Simulation summary

PBEsol run on TaWMoAs3 in #146 finished: formation enthalpy = -0.27 eV per atom